Simulation summary

DFT (r2SCAN) predicts that tetragonal Ti₄MnRu₃ (P4/mmm) has an interband imaginary permittivity ε″ at 3 eV of 28 and an interband imaginary permittivity ε″ at 5 eV of 14.
r2SCAN shifted to the HSE06 gap gives cubic HfNiGe (F4̄3m) a direct absorption coefficient at 589 nm of 45 per μm and an ideal solar cell efficiency η (thickness L = 0.5 μm, direct absorption) of 8.4 %.